Calculated properties

Compound; System; Theory; Remark; Result
monoclinic ZrO2; F_O–Mg_Zr complex, charge 0, spin 1/2, on the O site with 3 Zr at a mean 2.09 Å, about C1 symmetry, nucleus: O with 3 Zr at 2.03 to 2.18 Å, 2.91 Å from the atom with the most spin; hybrid DFT (HSE06); this charge is never the stable one; "¹⁷O Fermi contact term -4.21 MHz; ¹⁷O dipolar hyperfine coupling T (A∥ = a_iso + 2T) -4.68 MHz; ¹⁷O C_Q -0.92 MHz; η_EFG 0.55; atomic spin population (Voronoi partitioning) 0.025 electrons; s-orbital spin population in the atom's PAW sphere 0.001 electrons"
monoclinic HfO2; Al_Hf–Si_Hf complex, charge 0, spin 1/2, about C1 symmetry, nucleus: O with 1 O at 2.13 Å and 3 Hf at 2.14 to 2.20 Å, with the most spin; DD-PBE0 on HSE06 geometries; a lower, rearranged state exists; "¹⁷O Fermi contact term -78.3 MHz; ¹⁷O dipolar hyperfine coupling T (A∥ = a_iso + 2T) -92.5 MHz; ¹⁷O C_Q -8.24 MHz; atomic spin population (Voronoi partitioning) 0.571 electrons"